Calculated properties

Compound & Space group & Case & Functional & Remark & Result \\
\hline
a-Al$_2$O$_3$ (7.2 OH/nm²) & - & reaction CHO2* + H* → HCOOH at a full inhibitor layer of HCOOH (bound by HCOOH + OH* → CHO2* + H2O; 4.5 per nm²), surface cell area 1.11 nm² & transition-state theory on rev-vdW-DF2//r2SCAN+rVV10 & r2SCAN+rVV10 missed its lab check on layers' densities and losses; one patch of a glass that a learned potential made; other bonds change too; the slab has a lower form & k$_B$ T² d ln k$_{fwd}$/dT at 250 °C 0.96 eV; log10[k₊ (s⁻¹)] for the forward reaction at 250 °C 4.2; log k$_b$ (base 10, backward reaction, s⁻¹) at 250 °C 12.5 \\
AlN(10$\bar{1}$0) passivated with NH$_2$ on Al and H on N, one on each top-layer atom & - & reaction N-H* + N-AlCl2* → (N)2AlCl* + HCl (later ligand exchange; following N-H* + AlCl3 → N-AlCl2* + HCl; the grafted Al is bonded to one N and two NH2 of the surface), 0.93 nm² supercell & HSE06-D3(BJ)//r2SCAN+rVV10 & not checked against measurements & energy change of reaction to the separated products at the most favorable site identified 2.72 eV \\
Cu occupying Si sites at the (211) twin boundary of C11b MoSi$_2$ & - & Si-site substitution, d = 3.4 Å from the GB plane, GB area per solute 0.85 nm² & r2SCAN meta-GGA & not checked against measurements & energy of the segregated solute minus that of the solute on a substitutional site in bulk MoSi$_2$ -0.30 eV \\
CO on NH-terminated TiN(111), with 1 ML NH in the next-layer N sites & - & coverage 1.08 × 10¹⁴ cm⁻², molecular state & vdW-DF2 & not checked against measurements; an idealized termination; a bond of the surface opens & electronic adsorption energy ΔE$_{ads}$, exothermic negative -0.11 eV \\
a-InGaZnO$_4$ (low density, 5.53 g/cc) & - & In atom (neighbours O at 2.09, 2.15, 2.17, 2.19, 2.20 and 2.49 Å; nearest metal In at 3.25 Å; 2.77 Å from the defect) at interstitial H (charge +1; as a hydroxyl; nearest metals In at 2.6 Å, Zn at 2.7 Å, In at 2.8 Å, Ga at 3.0 Å and In at 3.1 Å) & HSE06 on r2SCAN geometries & such values missed their lab check, which had only other elements; a learned potential made the glass; the sign means little, as η is near 1 & ¹¹⁵In NMR quadrupolar coupling parameter C_Q -210 MHz; η$_Q$ 0.99 \\
aqueous-phase ligand substitution step [Ni(H$_2$O)$_6$]²⁺ + CH$_4$N$_2$O ⇄ [Ni(CH$_4$N$_2$O)(H$_2$O)$_5$]²⁺ + H$_2$O & - & ligand, in any protonation state: urea & ωB97M-V/C-PCM//B3LYP-D4 with no outer waters & the same calculation in ωB97M-V/SMD missed its lab check & decadic logarithm of the complexation constant at 25 °C 2.9 \\
dissociation of adsorbed AlH(CH$_3$)$_2$Cl into adsorbed Al(CH$_3$)$_2$Cl and H on the Al/Rh-terminated RhAl(110) surface & - & - & optB88-vdW//rev-vdW-DF2 & this method puts whole depositions too far uphill; a bond is so stretched that an adsorbate may be little more than its pieces & surface reaction energy ΔE, each adsorbate in its own cell -0.01 eV \\
ordered Sc$_{0.125}$Al$_{0.875}$N & Cm, No. 8 & oxygen-on-nitrogen substitution, ordered alloy, 2a site coordinated by 3 Al and 1 Sc at an average distance of 1.92 Å & r2SCAN meta-GGA & - & oxygen Bader net charge at a total defect charge of +1 -1.71 e \\
the gas-phase dissociation Ta(NEt)I3 → Ta(NEt)I2 + I & - & - & ωB97M-V//ωB97X-D3(BJ) & not checked against measurements & energy required to break the bond at T = 0 K 3.33 eV \\
hydroxylated α-cristobalite SiO$_2$(101) (single silanols, 4.9 OH/nm²) & - & band of the symmetric Si-Cl stretch of Cl bonded to Si (mixed with the skeletal bend at Si bonded to C, two Cl and O; one mode per cell) at the reacting site after the step O-H* + Si(nPr)Cl3 → O-Si(nPr)Cl2* + HCl, 1.6 nm² surface cell & rev-vdW-DF2 & not checked against measurements; the product may have lower forms & surface-normal component of the infrared intensity per cell 6.5 km/mol \\
3-layer stack of WSi2N4 in AbBcBbA BcCaCcB CaAbAaC stacking & - & stacking sequence read from the bottom up, capital letters denote anions & rev-vdW-DF2 with spin-orbit coupling & not checked against measurements & VBM at Γ relative to the vacuum level above -5.080 eV; fraction of the VBM state localized on layer 1 from the bottom 90 %; fraction of the VBM state localized on layer 2 from the bottom 10 %; fraction of the VBM state localized on layer 3 from the bottom 0.00 %; E$_{CBM}$ at K w.r.t. the vacuum above the top surface -3.319 eV; CBM weight on layer 1 from the bottom 0.00 % \\
WSi2 & I4/mmm & free-standing 0.23 nm thick (110) film, 1 atomic layer, 300 K, current along [1-1-1] & PBEsol on rescaled r2SCAN geometries & not checked against measurements & width-normalised ballistic conductance for a chemical potential shift of -0.2 eV 4.55 G₀/nm; width-normalised ballistic conductance for a chemical potential shift of -0.1 eV 4.90 G₀/nm; width-normalised ballistic conductance for a chemical potential shift of +0.1 eV 5.11 G₀/nm; width-normalised ballistic conductance for a chemical potential shift of +0.2 eV 4.87 G₀/nm \\
unpassivated germanium (100) in the p(2×2) tilted-dimer structure & - & surface Ge atom (bonded to 3 Ge, and to C of the adsorbate; 0.5 Å below the adsorbate-free surface's top heavy atom) beside intact adsorbed acetylacetone (enol), at a coverage of 0.78/nm² & r2SCAN+rVV10 & - & shortest Ge–Ge bond 2.44 angstrom; longest Ge–Ge bond 2.48 angstrom; r(Ge_surf–C_ads) 2.05 angstrom \\
oxygen in-diffusion at Ru(10$\bar{1}$0) & - & 1.4 oxygen atoms nm⁻², surface to subsurface (depth ≤ 2.15 Å), most stable site in each region & BEEF-vdW on rescaled rev-vdW-DF2 geometries & - & E$_a$ (overall, without ZPE) 3.69 eV \\
SiHI adsorbed on Si-terminated TaSi2(10-12) & - & - & r2SCAN+rVV10//rev-vdW-DF2 & the same calculation in rev-vdW-DF2 missed its lab check & ΔE$_f$ (vs. SiH$_4$(g), HI(g), H$_2$(g)) -1.80 eV \\
amorphous In-Ga mixed oxide with a molar In-to-Ga ratio of 1:1 & - & In atom (bonded to 5 O; 3.89 Å from the defect) at an O vacancy holding one H (charge +1; as H on metal; the missing O was bonded to 3 In; nearest metals In at 2.0 Å, In at 2.2 Å, In at 2.5 Å, Ga at 3.4 Å and In at 3.4 Å) & r2SCAN meta-GGA & such values missed their lab check, which had only other elements; a learned potential made the glass & ¹¹⁵In NMR quadrupolar coupling parameter C_Q 223 MHz; η$_Q$ 0.69 \\